Computed values

- TaZn3 (P63/mmc), Mn substituting for Ta (site 2 of 2), 1 in 12: r2SCAN+rVV10 density of states within about 0.4 eV of the Fermi energy 0.333 states/eV per atom, near-E_F spin polarization 4.75 %, total spin magnetic moment of the cell 2.498 μB, maximum spin magnetic moment on a single atom 3.512 μB
- TiNbWAl₉ (Cm, No. 8), neutral aluminum monovacancy (next to 8 Al, 3 Nb and 1 Ti), 36-atom cell, from the pure elements: rSCAN (remark: doubtful: it includes the strain energy of another functional's geometry) energy of formation 2.59 eV
- VNiGe (P2₁/m, No. 11), (010) slab, 6.1 Å film: r2SCAN density of states within about 0.2 eV of the Fermi energy 0.902 states/eV per atom
- Hf2ZrS4Se2 (Cm), sheet, 2 layers: HISS+SOC (remark: doubtful) electron affinity χ 4.95 eV
- RhCo₄ (I4/mmm, No. 139), (110) slab, 5.4 Å film: r2SCAN workfunction 4.50 eV
- SiSn (P4₃22, No. 95), (001) slab, 5.9 Å film, hydrogen-capped: vdW-DF-cx IP 5.21 eV
- Sc₂Ag₃Ga₂ (C2/m, No. 12), zinc substitutional on gallium, 1 in 8: r2SCAN a-axis length 4.107 Å, b-axis length 18.96 Å, cell length c 3.265 Å, mean dopant–neighbour distance over the 11 closest atoms 2.835 Å, ΔV/V (per-atom volumes) -0.054 %
- Ru₈Al₁₅Sb (C2, No. 5): r2SCAN+rVV10 calculated max. energy gap near E_F 0.417 eV, calculated HOMO-LUMO gap 0.000 eV
- Pd₆CuBi (P4/mmm, No. 123), antimony substitutional on bismuth, 1 in 4: SG4 density of states within about 0.4 eV of the Fermi energy 0.928 states/eV per atom
- Cd3SSeTe (Imm2): HSE06@PBE calculated E_g^dir 1.222 eV
- Pt₃Al (Pm3̄m, No. 221): WC density of states within about 0.4 eV of the Fermi energy 0.598 states/eV per atom
- Sr₂Rh₃Sb₄ (Fmmm, No. 69), (001) slab, 6.6 Å film: PBEsol density of states within about 0.2 eV of the Fermi energy 0.810 states/eV per atom
- wurtz-stannite Cu₂CdSiS₄, bismuth substitutional on copper, 25% Bi: HSE03 calculated max. energy gap near E_F 0.686 eV, calculated HOMO-LUMO gap 0.686 eV; vs experiment: undoped Cu2CdSiS4 (wurtz-stannite, Pmn21): band gap 2.45 eV (300 K, indirect)
- PbAl2TiO6 (C2/c), (001) surface, 5.5 Å film: HSE06 calculated energy gap 4.52 eV
- Ir₅Co (Pm, No. 6): PBEsol a-axis length 2.706 Å, b-axis length 4.330 Å, cell length c 7.095 Å, mass density 20.75 g/cm^3, average nearest-neighbor distance 2.640 Å, average nearest-neighbor distance around Co (CN = 12) 2.658 Å
- Y₅SnS₄ (I4/m, No. 87), (100) slab, 13.3 Å film: PBEsol calculated energy gap 0.00 eV
- ZrTaW₄ (P6₃mc, No. 186): PET-OMat-S (machine-learned potential) G_Hill 69.11 GPa, Young's modulus (Voigt–Reuss–Hill average) 187.4 GPa, highest Gamma-point phonon wavenumber of the calculated cell 268.6 cm-1, ΔE_mix vs. P63/mmc TaW₂ and P63/mmc ZrW₂ -2.165 meV/atom, Hill-averaged Poisson ratio 0.356, polycrystalline longitudinal sound velocity 4.483 km/s
- LaScP (I4/mmm, No. 139): PET-OMat-S (machine-learned potential) bulk elastic modulus 68 GPa
- BaPdSbO₆ (P312, No. 149): MACE-MPA-0 (machine-learned potential) single-crystal elastic constant C44 26.89 GPa, Hill-averaged Poisson ratio 0.332, polycrystalline longitudinal sound velocity 4.806 km/s, transverse wave speed c_T in a polycrystalline solid 2.410 km/s, Debye characteristic temperature from elastic data 317.9 K
- V6Pd3NiAg2 (C2/m): r2SCAN bulk elastic modulus 184 GPa
- ScCu₅Ga₆Si (P1, No. 1), middle pair: BLYP (remark: doubtful: it includes the strain energy of another functional's geometry) E_int of the pair (< 0 for attraction) -0.043 eV
- ScZn3InO6 (R3m), neutral O vacancy (site 4 of 6), 33-atom cell, from the pure elements: PBEsol energy of formation 5.89 eV
- TiSiO4 (P63mc): PBEsol electron band mass 2.75 m0
- Au₄In₃Sn₂Sb (P3m1, No. 156), neutral indium monovacancy (site 1 of 3), 30-atom cell: r2SCAN density of states within about 0.4 eV of the Fermi energy 0.379 states/eV per atom
- MoIr7 (Fm-3m), neutral Mo-on-Ir antisite (next to 12 Ir), 32-atom cell, Ir-rich: SCAN (remark: doubtful: it includes the strain energy of another functional's geometry) energy of formation -0.34 eV
- Zr₃O₂ (R3̄c, No. 167): r2SCAN E_form -2.33 eV/atom
- Ti₅O₂ (C2/c, No. 15), (001) slab, 10.7 Å film: r2SCAN E_surf 2.22 J m⁻²
- AgH₂SO₅ (P1̄, No. 2), neutral silver monovacancy (site 2 of 2), 36-atom cell: PBE0 calculated HOMO-LUMO gap 2.012 eV, total spin magnetic moment of the cell 1 μB, maximum spin magnetic moment on a single atom 0.528 μB
- In₆AlP₃As₄ (Cm, No. 8), tin substitutional on arsenic (site 4 of 4), 1 in 12: AM05 density of states within about 0.4 eV of the Fermi energy 0.427 states/eV per atom
- Fe₆Ga₂N (P4/mmm, No. 123), oxygen substitutional on nitrogen, 1 in 4: PBEsol substitution energy 0.18 eV
- Pt₃Ni (Pmmm, No. 47), (110) slab, 8.8 Å film: EV93 workfunction 4.82 eV
- Ag₅Al₃, film with its surfaces parallel to the (100) planes, about 9 Å thick ({103} on the underlying tetragonal axes), with Cu for the outermost Ag: LDA workfunction 4.51 eV